Calculated properties

When La on Zr's site next to Ta on Zr's site in monoclinic ZrO2 (P21/c) (charge +1, spin 1/2, about C1 symmetry, nucleus: Zr with 7 O at 2.03 to 2.27 Å, 2.27 Å from the atom with the most spin) is calculated with DFT-HSE06 (remark: hardly checked against measurements for such a metal; a lower, rearranged state exists; the isotropic part is numerically unsure by about 3 MHz; the isotropic part lacks core polarization), the a_iso(⁹¹Zr) is 5.23 MHz.